Computed values

intermetallic NiAl [Pm-3m, no. 221], vacancy-mediated sodium diffusion, on Ni's site, paired with a vacancy of Ni by optB86b-vdW on r2SCAN geometries (remark: not checked against measurements) => solute–vacancy binding enthalpy at 0 K (positive when the pair is bound) 0.10 eV